DFT results

Q: What does HSE06-D3(BJ)//r²SCAN+rVV10 give for the reaction SiH3(g) + Cl* → SiH3Cl(g) (abstraction by a radical) at a surface Si atom on Cl-terminated Si(111) (computational cell spanning 1.15 nm^2) (remark: r2SCAN+rVV10 missed its lab check on barriers; a barrierless path may exist)?
A: The activation energy from the adsorbed state is 0.18 eV, the TS energy relative to isolated reactants is -0.02 eV, the reverse barrier height measured from the adsorbed product state is 0.89 eV and the effective activation barrier E_eff (maximum height of any state above any preceding state, desorption included) is 0.38 eV.

Task: estimate the r²SCAN with semicore states result for an O atom (bonded to 2 Ga and 2 Zn at 1.85 to 2.28 Å) in amorphous In-Ga-Zn oxide (In:Ga:Zn = 1:3:6) (defect-free, quenched sample 1) (remark: such values missed their lab check; a learned potential made the glass).
Answer: C_Q(¹⁷O) 4.02 MHz

Q: What does rev-vdW-DF2 give for atomic carbon adsorbed as a layer on Co/Si-terminated CoSi₂(110) (periodic surface cell of 1.21 square nanometres) (remark: not checked against measurements; the surface itself rearranges; may be far too high, as forms that rebuild the surface were set aside)?
A: The mean formation energy per adsorbate at 7.4 per nm², against CH₄(g) and H₂(g) is 2.48 eV and the mean formation energy per adsorbate at 8.2 per nm², against CH₄(g) and H₂(g) is 2.51 eV.

Task: estimate the r²SCAN+rVV10 result for the originally adsorbate-free (111) facet of bixbyite In₂O₃ after an uptake of 6.8 HF per nm² (in-plane supercell area: 1.78 nm2) (remark: a rebuilt layer, which a real surface needn't reach; from a provisional projection).
Answer: average ICOHP per intact O–In backbond prior to modification, for raised surface O coordinated to 2 added H -4.11 eV and avg. intact O-In back-bond ICOHP (after modification, lifted surface O bonded to 2 added H) -3.02 eV

Task: estimate the rev-vdW-DF2 result for the band of the scissor of NH2 bonded to Si (2 modes per cell) at the reacting site after the step N-H* + HfCp(NMe2)3 → N-Hf(C5H5)(NMe2)2* + HNMe2 on β-Si3N4(0001) with 6.0 NH2 and 6.0 NH per nm² (1.5 nm² cell) (remark: not checked against measurements; the product may have lower forms).
Answer: IR intensity per cell with the field normal to the surface 22 km/mol

Task: estimate the CCSD(T)//ωB97X-D3(BJ) result for gaseous ScBr (name: scandium monobromide) (remark: not checked against measurements; a ground state's spin is unsure).
Answer: IE_v 6.54 eV, ionization energy (adiabatic) 6.49 eV, EA_vert 1.34 eV and adiabatic electron affinity 1.40 eV

Q: What does r²SCAN ΔSCF on r²SCAN+rVV10 geometries give for an F atom (bonded to C; one of 2 alike) of intact adsorbed CHF3 on HfO₂(1̄11) (monoclinic, hydroxylated, 2.3 terminal OH nm⁻² + 2.3 bridging OH nm⁻²) (surface concentration Γ = 0.76 nm⁻²) (remark: its lab check passed, but had no case like this)?
A: The F 1s binding energy (referenced to the vacuum level of the adsorbate-free surface, calibrated to one measured line) is 693.72 eV.

Task: estimate the harmonic transition-state theory on optB88-vdW//rev-vdW-DF2 result for the reaction Rh(CH3C(O)CHC(CH2)O)(acac)* → Rh(acac)* + CH3C(O)CHC(CH2)O* on Si-terminated MnP-type RhSi(011) (axes b < a < c) (acac: acetylacetonate) (remark: the same calculation in rev-vdW-DF2 missed its lab check on barriers; the surface itself rearranges; the saddle is mainly another motion than the bond's breaking).
Answer: log10 of the forward rate constant in s⁻¹ at 200 °C 10.5, log10 of the forward rate constant in s⁻¹ at 300 °C 10.8, log10 of the forward rate constant in s⁻¹ at 400 °C 11.0 and common logarithm of the rate constant of the back reaction in s⁻¹ per site, at 300 °C and unit coverages 0.9

Q: What does transition-state theory on r²SCAN+rVV10 give for tetrakis(dimethylamido)zirconium adsorbed on a full inhibitor layer of aniline (bound by aniline → C6H6N* + ½ H2; 2.0 per nm²) on bare W(110) (1.48 nm² cell) (remark: not checked against measurements; its electronic state is in doubt; with estimated vibrations)?
A: The activation energy of non-dissociative desorption at 250 °C (Arrhenius) is 0.91 eV, the log₁₀ of the Arrhenius prefactor for desorption of the intact molecule, in s⁻¹, at 250 °C is 19.0, the log10(k_des/s⁻¹) for molecular desorption at 150 °C is 8.1, the log10(k_des/s⁻¹) for molecular desorption at 250 °C is 10.2 and the log10(k_des/s⁻¹) for molecular desorption at 350 °C is 11.6.

Q: What does r²SCAN on r²SCAN+rVV10 geometries give for a surface Ga atom (bonded to 3 N, and to Cl of the adsorbate; 0.1 Å below the adsorbate-free surface's top heavy atom; one of 3 alike) beside the adsorbed product of the step HfCl4 → HfCl3* + Cl* on bare GaN(10-10) (coverage 1.01 per nm²) (remark: the product may have lower forms)?
A: The ground-state QTAIM charge of Ga is 1.58 e, the Ga Bader charge (core-hole state, incl. hole charge) is 1.88 e and the spread of the Ga 2p3/2 initial-state shifts across like atoms (highest minus lowest) is 0.19 eV.

Task: estimate the LAK result for In₃Ir [Pnma] (geometry optimized at the r²SCAN level, axis convention c < a < b).
Answer: ρλ along the a axis at constant λ 23.6 ×10⁻¹⁶ Ω m², b-axis ρ₀λ figure of merit in the constant-mean-free-path approximation 20.8 ×10⁻¹⁶ Ω m², ρ₀λ product along c (constant mean free path approximation) 23.1 ×10⁻¹⁶ Ω m² and product of bulk resistivity and electron mean free path ρ0λ (constant λ, conductivity averaged over directions) 22.4 ×10⁻¹⁶ Ω m²

Task: estimate the r2SCAN result for the 19 O atoms (those within 4 Å of the defect) at an O vacancy holding two H (charge 0; as two H on metals; the missing O was bonded to 2 In and 1 Zn; nearest metals In at 2.0 Å, In at 2.4 Å, Zn at 3.2 Å, Ga at 3.3 Å and Ga at 3.6 Å) in InGaZnO₄ (amorphous) (remark: not checked against measurements; a learned potential made the glass).
Answer: average defect-induced change in the initial-state O 1s binding energy of the same atoms 0.00 eV

Task: estimate the rev-vdW-DF2 result for the dissociation of adsorbed CHCNCH into adsorbed CHNCC and H on the Al/Co-terminated CoAl(110) surface.
Answer: breaking C-H bond distance at the TS 1.60 angstrom, modulus of the imaginary harmonic frequency of the transition structure on a rigid slab 831 cm⁻¹, Bader charge on the adsorbate in the transition state (net) -1.30 e and ΔE_ZPE‡ for the forward reaction -0.14 eV

Q: What does HSE06 (relaxed in HSE06) + transition-state theory with r²SCAN prefactors give for oxygen vacancy (V_O) in amorphous indium gallium zinc oxide with In:Ga:Zn = 2:3:1 (174-atom model no. 3) (remark: a learned potential made the glass; not checked against measurements)?
A: The log10(D [cm²/s]) (q = +2, T = 100 °C) is -20.5, the log10(D [cm²/s]) (q = +2, T = 200 °C) is -16.8, the log10(D [cm²/s]) (q = +2, T = 300 °C) is -14.4 and the log10(D [cm²/s]) (q = +2, T = 400 °C) is -12.7.

Task: estimate the TASK on r²SCAN geometries result for the shifted antiphase boundary on (110) in AlN [F-43m] (after sliding sideways from the ideal structure, repeated every 30 Å) (remark: not checked against measurements).
Answer: computed bandgap of the fault-free crystal 4.663 eV

Task: estimate the HSE06 result for the N_O defect in rutile SnO₂ (charge +3, spin 1, about C1 symmetry, nucleus: Sn with 4 O at 1.92 to 2.07 Å and 1 N at 2.22 Å, 2.22 Å from the atom with the most spin) (remark: this charge is never the stable one).
Answer: site spin magnetisation (Voronoi-cell integration) 0.022 electrons, spin-up minus spin-down s occupation in the atom's PAW sphere 0.004 electrons, spin-up minus spin-down p occupation in the atom's PAW sphere 0.011 electrons, atomic d spin population ρd (PAW sphere) 0.018 electrons and f-projected spin magnetization within the atom's PAW sphere 0.007 electrons

Q: What does RPBE on rescaled r²SCAN geometries give for (111) cleavage of ZrC [Fm3̄m] (fracture surfaces ending in Zr and C layers respectively, originally 1.36 Å apart) (remark: not checked against measurements; may depend on the slab's thickness)?
A: The Griffith work of fracture after relaxation in a 1×1 in-plane cell (both fracture surfaces together) is 7.89 J/m².

Task: estimate the r2SCAN result for an O atom (neighbours Zn at 1.93 Å (which has 3 O), Zn at 2.02 Å (4 O), Zn at 2.05 Å (4 O), In at 2.09 Å (5 O); 2.41 Å from the defect) at interstitial H (charge 0; as H on metal; nearest metals Zn at 1.7 Å, Zn at 1.8 Å, Zn at 2.5 Å, Zn at 2.8 Å and Zn at 2.8 Å) in amorphous oxide of In and Zn in the atomic ratio 1:3 (remark: a learned potential made the glass; the structure isn't a minimum in HSE06; this form is never the stable one in HSE06).
Answer: A_iso(¹⁷O) -16.6 MHz, smallest-magnitude ¹⁷O A-tensor principal component -3.9 MHz, intermediate-magnitude principal component of the oxygen-17 hyperfine interaction -4.0 MHz and oxygen-17 principal hyperfine parameter A of largest magnitude -41.9 MHz

Q: What does r2SCAN give for the (Hf_Si + N_O) complex in alpha-quartz SiO₂ [P3₂21] (charge +2, C1 symmetry, atom: the defect's N, with 1 O, 1 Si and 1 Hf as neighbours)?
A: The Einstein frequency along the stiffest axis (all other atoms fixed) is 1044 cm⁻¹, the Einstein-oscillator wavenumber ν̃_E for one atom vibrating along its second-stiffest axis in an otherwise rigid lattice is 637 cm⁻¹ and the ν̃_E (softest axis, all other atoms fixed) is 356 cm⁻¹.

Task: estimate the B2GP-PLYP-D3(BJ)//ωB97X-D3(BJ) result for the gas-phase dissociative electron attachment e⁻ + AlH2(OSiMe3) → AlH2 + OSiMe3⁻ (remark: not checked against measurements).
Answer: thermochemical onset at 0 K 2.90 eV

Task: estimate the HSE06 + Boltzmann transport with a constant mean free path result for L12 Pt₃Zr (cell and coordinates from the r²SCAN meta-GGA) (remark: the same calculation in r2SCAN missed its lab check; the mean Hall coefficient's sign depends on the scattering that is assumed).
Answer: 295 K ordinary Hall coeff. (low field, − for electrons, + for holes) -19.8 ×10⁻¹⁰ m³/C

Task: estimate the transition-state theory on optB88-vdW//r²SCAN+rVV10 (no better than guessing on published processes) result for the initial uptake of MoO2Cl2 after the inhibitor 3-hexyne (100 Pa; a full layer wherever it stays) on bare Ru(0001) versus amorphous HfO2 with 6.7 OH per nm² (precursor at 10 Pa) (remark: r2SCAN+rVV10 missed its lab check on sticking probabilities; first steps on ideal surfaces, not a film's selectivity; one patch of a glass that a learned potential made; the limits are for a further step that takes 1 s or no time; this approach missed its lab check on selectivity; uptake on Ru(0001) is rough).
Answer: lower limit of log10 of the uptake-rate ratio Ru(0001)/HfO₂ at 250 °C -13.3, lower limit of log10 of the uptake-rate ratio Ru(0001)/HfO₂ at 400 °C -14.3, lower limit of log10 of the uptake-rate ratio Ru(0001)/HfO₂ at 550 °C -14.8, upper limit of log10(R_Ru(0001)/R_HfO₂) for uptake at 250 °C -7.3, upper limit of log10(R_Ru(0001)/R_HfO₂) for uptake at 400 °C -6.5 and upper limit of log10(R_Ru(0001)/R_HfO₂) for uptake at 550 °C -6.0

Q: What does LC-ωPBE-D3(BJ)/SMD//B3LYP-D4 give for the aqueous cleavage of the Si-O bond of Si(OH)3-OZr(OH)3 (a cluster model of a silicate of Zr) by water (helped by H3PO4) (3 further explicit waters, etchant at 1 mol/L, associative path) (remark: this method missed its lab check; includes the metal's uptake of water; the metal may hold too few waters; forms with a further bridge, which can be much lower, were left out)?
A: The Gibbs free energy of the reactant complex relative to the separated reactants at 25 °C is -63.5 kJ mol⁻¹, the free energy of the Si–O bond-forming transition state TS1 relative to the isolated reactants at 25 °C is 17.6 kJ mol⁻¹, the free energy of intermediate 1 (adduct) at 25 °C with respect to the separated reactants is 5.9 kJ mol⁻¹, the Gibbs free energy of the second intermediate (adduct) relative to the separated reactants at 25 °C is 5.7 kJ mol⁻¹, the ΔG(TS3, Si–O cleavage) vs. separated reactants at 25 °C is 23.3 kJ mol⁻¹ and the Gibbs energy ΔG of the post-reactive complex relative to the reactants at infinite separation (25 °C) is -65.6 kJ mol⁻¹.

Task: estimate the RPBE result for an epitaxial Pd film lattice-matched in plane to the bare ZrN(100) substrate (remark: the same calculation in r2SCAN+rVV10 missed its lab check on wetting).
Answer: −E_ads per atom for the first monolayer, relative to free atoms (positive = bound) 2.72 eV

Q: What does transition-state theory on rev-vdW-DF2//r²SCAN+rVV10 give for the reaction [C4H9S]* + SiH2I2 → I* + [C4H9S]SiH2I at a full inhibitor layer of butanethiol (bound by BuSH → C4H9S* + ½ H2; 5.6 per nm²) on clean (100)-oriented TiN surface (1.78 nm² supercell, gas pressure 10 Pa) (remark: not checked against measurements; a higher saddle may lie on the way; an unconfirmed saddle; other bonds change too; the reference layer relaxed to a lower form; with estimated vibrations)?
A: The log10 of the site-normalized net reaction rate in s⁻¹ at 250 °C, with competing channels neglected is -16.8, the log10 of the site-normalized net reaction rate in s⁻¹ at 400 °C, with competing channels neglected is -13.0 and the log10 of the site-normalized net reaction rate in s⁻¹ at 550 °C, with competing channels neglected is -10.5.

Task: estimate the rev-vdW-DF2 result for substitutional Br on one Al site 2.3 Å below the Al-terminated θ-CuAl₂(001) surface (relaxed Br position: off-site) (remark: this method missed its lab check on pure metals; metastable, as a structure with a displaced host atom lies over 1 eV lower).
Answer: energy to replace one aluminum atom with bromine, referred to gaseous HBr less half a molecule of H₂ and to solid aluminum 2.10 eV and energy of segregation from the corresponding site 4.7 Å deep to this site (negative if favorable) 0.30 eV

Task: estimate the r2SCAN result for Al [Fm-3m] (in compression along [100], other stresses relaxed).
Answer: smallest aluminum–aluminum separation at maximum stress between atoms that were neighbours at zero strain 2.74 angstrom and max. Al-Al interatomic distance at max. stress (zero-strain neighbor list) 2.96 angstrom

Q: What does PBE0-D3(BJ) give for the gas-phase reaction W(NEtMe)5 → W(NEtMe)4 + NEtMe (remark: not checked against measurements)?
A: The reaction enthalpy for bond cleavage at 298 K is 177.4 kJ mol⁻¹ and the reaction entropy ΔSr (298 K, 1 bar) is 230 J/(mol K).

Q: What does PBEsol on r²SCAN geometries give for the Cu_W defect in WSi₂ [I4/mmm] (rich limits from the elemental reference phases or the onset of spontaneous vacancy formation, neglecting secondary compound phases) (remark: not checked against measurements; may not be converged with the cell's size)?
A: The Cu impurity formation energy in the W-rich limit, referenced to bulk Cu is 2.88 eV and the Cu impurity formation energy in the Si-rich limit, referenced to bulk Cu is 1.54 eV.

Task: estimate the r²SCAN-D4//ωB97X-D3(BJ) result for the gas-phase dissociative electron attachment e⁻ + Cu(acac)(OH2) → Cu(OH2)⁻ (as loosely held pieces) + acac (acac: acetylacetonato) (remark: not checked against measurements).
Answer: thermochemical onset at 0 K 2.56 eV

Task: estimate the RPBE result for C at the Σ9 (114)[11̄0] symmetric tilt grain boundary in fcc Cu (with 0.92 solute atoms per square nanometre) (remark: the same calculation in r2SCAN missed its lab check; a lower structure may exist).
Answer: segregation energy at the most stable site, relative to the most stable site in bulk Cu (negative = bound) -0.37 eV

Task: estimate the harmonic transition-state theory on r²SCAN+rVV10//rev-vdW-DF2 result for the reaction CH3N(CH2)CHCHN(CH2)CH3* → CH3N(CH2)CHCHN(CH2)CH2* + H* on Ni-terminated δ-Ni2Si(100) (axes b < a < c) (remark: the same calculation in rev-vdW-DF2 missed its lab check on barriers).
Answer: log10 of the forward rate constant in s⁻¹ at 200 °C 2.0, log10 of the forward rate constant in s⁻¹ at 300 °C 3.9, log10 of the forward rate constant in s⁻¹ at 400 °C 5.3 and common logarithm of the rate constant of the back reaction in s⁻¹ per site, at 300 °C and unit coverages 7.9